We ran r²SCAN on Sr₂ScSbO₆ in No. 87 and found that its m*_DOS (electrons) is 0.97 m₀, its effective density of states at the conduction band edge at 300 K is 2.4e+19 per cm³, its E_CB2 − E_CB1 is 1.18 eV, its mh is 2.0 m₀, its hole DOS effective mass is 8.1 m₀ and its Nv at 300 K is 5.7e+20 per cm³.

When Sc₃O₂F₅ in No. 62 is calculated with r²SCAN, the m*_DOS (electrons) is 6.8 m₀, the effective density of states at the conduction band edge at 300 K is 4.4e+20 per cm³, the E_CB2 − E_CB1 is 0.00 eV, the mh is 2.2 m₀, the hole DOS effective mass is 5.5 m₀ and the Nv at 300 K is 3.2e+20 per cm³.

We ran r2SCAN+rVV10 on C₁₈H₈B₂N₄S₄ in No. 2 and found that its m*_DOS (electrons) is 6.6 m₀, its effective density of states at the conduction band edge at 300 K is 4.2e+20 per cm³, its E_CB2 − E_CB1 is 1.76 eV, its mh is 3.6 m₀, its hole DOS effective mass is 6.0 m₀ and its Nv at 300 K is 3.7e+20 per cm³.

We ran r2SCAN+rVV10 on Ga4SnTe7 in Pmn21 and found that its m*_DOS (electrons) is 0.86 m₀, its effective density of states at the conduction band edge at 300 K is 2e+19 per cm³, its E_CB2 − E_CB1 is 0.17 eV, its mh is 1.3 m₀, its hole DOS effective mass is 2.5 m₀ and its Nv at 300 K is 9.8e+19 per cm³.